Computed values

| formula | symmetry | system | theory | remark | result |
|---|---|---|---|---|---|
| a vacancy on an inner site of N in free-standing monolayer WSi2N4 | - | - | HSE06 | such values missed their lab check | (−1/−2) thermodynamic transition level above the valence band edge 2.90 eV; (−1/−2) thermodynamic transition level below the conduction band edge -0.26 eV; vacuum-aligned ε(-1/-2) -2.59 eV |
| amorphous multicomponent oxide with In, Ga and Zn cations in a mole ratio of 3:1:1 | - | Ga atom (bonded to 4 O; 3.27 Å from the defect) at interstitial H (charge -1; as a hydroxyl; nearest metals In at 2.4 Å, In at 2.5 Å, In at 2.9 Å, Ga at 2.9 Å and Ga at 3.3 Å) | HSE06 on r2SCAN geometries | such values missed their lab check; a learned potential made the glass; metals trap two of the electrons, and in HSE06 such forms are almost never as stable as charge +1 | gallium-71 quadrupolar coupling C_Q 20.5 MHz |
| V_O near the a-Al2O3/a-InGa3Zn2O8 interface | - | 0.4 Å into the amorphous Al2O3 from interface 2, at a site bonded to 2 Al + 1 Ga + 1 In, Fermi level at the VBM of amorphous InGa3Zn2O8, against O2 molecules | HSE06 | one site in one model; includes a wider rearrangement of the stack; not converged with the cell's size; a lower structure may be missing; not checked against measurements | E_form(q = +2) -1.85 eV |
| rhombohedral lanthanum aluminate | - | pair made of an interstitial hydrogen atom and a missing oxygen atom, charge +1, C2 symmetry, local vibrational mode: the highest of 3 | RPBE at r2SCAN's lattice | the H fills the vacancy; rough, as the stretch pulls hard on its neighbours | harmonic mode frequency ω (80-site supercell, Brillouin zone sampled at one point) 1178 1/cm |
| gaseous PbI4 | - | name: lead tetraiodide | CCSD(T)//ωB97X-D3(BJ) | not checked against measurements; probably a little low, as the bonds to iodine come out too short | EA_vert 2.68 eV; anion VDE 3.59 eV |
| gas-phase reaction e + CHI → CH + I⁺ + 2e | - | - | ωB97M-V//ωB97X-D3(BJ) | a ground state's spin is unsure | 0 K thermochemical threshold energy 12.94 eV |
| chlorine-terminated m-HfO2(-111) with a Cl surface density of 9.2 nm⁻² | - | ligand transfer Cl* + Al(CH3)3 → CH3* + AlCl(CH3)2, which hands CH3 to a top Hf atom (originally bonded to 4 O and 3 Cl), lateral cell area of 1.31 nm² | rev-vdW-DF2//r2SCAN+rVV10 | not checked against measurements; includes the strain of a crowded layer | energy of adsorption before the reaction step (negative if bound) -0.53 eV |
| TiCl4 + H2O dissociation channel of the isolated TiCl4(OH2) molecule | - | - | B2GP-PLYP-D3(BJ)//ωB97X-D3(BJ) | not checked against measurements | bond dissociation energy D_0 0.29 eV |
| the reaction CoCl2* → CoCl* + Cl* on Co(0001) | - | - | r2SCAN+rVV10//rev-vdW-DF2 | this method puts whole depositions too far uphill | ΔE of reaction with adsorbates at infinite separation -0.18 eV |
| V_O–H complex with a single H in a-InGaZnO4 (quenched at 270 K/ps) | - | site-averaged | DD-PBE0 | a learned potential made the glass; not checked against measurements; leaves out levels buried in the valence band, so may be too shallow; some of its traps are shallow in r2SCAN, and may ionise in a larger cell | filled KS defect level vs. CBM, q = -1 -1.73 eV |
| 1,3-cyclohexadiene dissociation (C6H8* → cyclo-CH2CHCHCHCHCH* + H*) on W(110) | - | chd: 1,3-cyclohexadiene | harmonic transition-state theory on r2SCAN+rVV10//rev-vdW-DF2 | the same calculation in rev-vdW-DF2 missed its lab check on barriers | log10 k_fwd (s⁻¹) at 200 °C 11.3; log10 k_fwd (s⁻¹) at 300 °C 11.7; log10 k_fwd (s⁻¹) at 400 °C 12.0; log10 k_b (s⁻¹ per site, unit coverages) at 300 °C 3.9; log₁₀ of the surface reaction probability per collision from the gas phase at 300 °C 0.0 |
| layered hexagonal (held flat) AlN with Gd on 33.3% of the cation sites | - | clamped to the wurtzite phase's (0001) plane at -2% biaxial strain, one quasi-random Al32Gd16N48 cell | LDA | the same calculation in HSE06 missed its lab check; 4f levels left out | calculated VBM–CBM gap (counting any defect levels) 1.7 eV |
| amorphous multicomponent oxide with In, Ga and Zn cations in a mole ratio of 1:1:4 | - | O atom (bonded to 1 Ga and 3 Zn at 1.84 to 2.22 Å), pristine, quenched model 2 | r2SCAN with semicore states | such values missed their lab check; a learned potential made the glass | nuclear quadrupole coupling constant C_Q of ¹⁷O -3.41 MHz |
| CH adsorbed on Ni-terminated δ-Ni2Si(100) (axes b < a < c) | - | - | rev-vdW-DF2 | this method missed its lab check | energy of formation from CH4(g) and H2(g) 1.55 eV |
| boron nitride | #216 | iron replacing boron at the intrinsic stacking fault on the (111) plane, in the q = 0 charge state | r2SCAN | not checked against measurements; the reference site may not be converged; the guest's magnetic state differs between sites | segregation energy at the site closest to the fault plane (negative = bound) -0.125 eV; segregation energy at the lowest-energy site near the fault (negative = bound) -0.188 eV; Δγ per 1% of sites (dilute random solution estimate) 1.8 mJ/m² |
| fluorinated silicate glass (SiOF) containing 7 at.% F (Si36F8O68 cell) | - | one NH3 molecule, most stable site in a single supercell, center 2.38 Å from the nearest unperturbed host atom, shortest guest–host distance d(N–Si) = 2.05 Å | rev-vdW-DF2 on r2SCAN+rVV10 geometries | not checked against measurements; the glass is a bond-switching model | dissolution energy (referenced to the free gas, negative if favorable) -0.63 eV |
| gas-phase dissociative ionization e⁻ + Mo(iPrCp)H → Mo(iPrCp)⁺ (rearranged) + H + 2 e⁻ | - | - | PBE0-D3(BJ)//ωB97X-D3(BJ) | not checked against measurements; a ground state's spin is unsure | 0 K thermochemical threshold energy 8.54 eV |
| α-cristobalite SiO2(101) with a single-silanol density of 4.9 nm⁻² | - | band of the bend of OH bonded to Si (the higher in wavenumber of 2 such; one mode per cell) at the reacting site after the step O-H* + SiPh(OMe)3 → O-SiPh(OMe)2* + MeOH, lateral cell size 1.6 nm² | r2SCAN+rVV10 | not checked against measurements; the product may have lower forms | I_IR per cell (E ⊥ surface) 6.5 km/mol |
| S substituting for Si at the coincidence interface of tetragonal MoSi2(110) with Ru(0001) | - | substituting on the most compressed Si site, one solute atom per 1.24 nm², matched at 7:19 surface cells, rotated by 4.2°, Ru strained by 1.6% and 1.3% | r2SCAN | not checked against measurements; an idealized interface, with no sites tried inside the Ru | energy change on moving the solute from a substitutional site in bulk MoSi2 to the segregation site -0.38 eV |
| interstitial C in an Ru(0001)-electroded amorphous SiO2 stack with an areal O excess of 1.1 nm⁻² | - | interface 1, 1.0 Å from the electrode's surface plane, 10.5×10¹³ /cm² | r2SCAN | one site in one model | Bader charge transfer from defect to electrode, in electrons gained by the electrode -0.65; shortest bond distance from the C atom, to a neighboring Ru 1.91 Å; QTAIM atomic charge of C -0.68 e |
| NO adsorbed on Al/Ir-terminated IrAl(110) | - | simulation cell of 1.02 nm² in the surface plane | optB88-vdW//rev-vdW-DF2 | not checked against measurements | ΔE_ads per adsorbate (mean, 1.0 nm^-2, negative = exothermic) -1.91 eV; ΔE_ads per adsorbate (mean, 3.9 nm^-2, negative = exothermic) -1.79 eV; ΔE_ads per adsorbate (mean, 5.9 nm^-2, negative = exothermic) -1.72 eV; ΔE_ads per adsorbate (mean, 7.8 nm^-2, negative = exothermic) -1.68 eV; ΔE_ads per adsorbate (mean, 9.8 nm^-2, negative = exothermic) -1.50 eV; ΔE_ads per adsorbate (mean, 11.7 nm^-2, negative = exothermic) -1.41 eV |
| amorphous In-Ga-Zn oxide (In:Ga:Zn = 2:3:1) | - | Ga atom (with a share of the trapped electrons; neighbours O at 1.90, 1.93 and 1.98 Å; nearest metal Ga at 2.40 Å; 2.52 Å from the defect) at interstitial H (charge -1; as a hydroxyl; nearest metals Zn at 2.5 Å, Ga at 2.5 Å, Ga at 2.6 Å, Ga at 2.8 Å and Ga at 3.2 Å) | LAK on r2SCAN geometries | such values missed their lab check; a learned potential made the glass; metals trap two of the electrons, and in HSE06 such forms are almost never as stable as charge +1 | gallium-71 quadrupolar coupling C_Q 39.2 MHz; quadrupolar asymmetry parameter η_Q 0.48 |
| gas-phase reaction GeH3Cl → GeH2 + HCl | - | - | r2SCAN-D4//PBE0-D3(BJ) | not checked against measurements; the saddle lies below the separated products | single-step barrier height in enthalpy at 298 K 207.5 kJ/mol |
| the reaction SiH3N(CH3)2* → SiH2N(CH3)2* + H* on Co/Si-terminated CoSi(100) precovered with 1.3 iPr-amd per nm² | - | 1.56 nm² cell, iPr-amd: N,N'-diisopropylacetamidinate | harmonic transition-state theory on RPBE//rev-vdW-DF2 | it may split as it lands; may be too fast, as any rise to the separated fragments isn't counted; the reactant is unbound in this method, so this means little | log10 k_fwd (s⁻¹) at 200 °C 12.7; log10 k_fwd (s⁻¹) at 300 °C 12.8; log10 k_fwd (s⁻¹) at 400 °C 12.8 |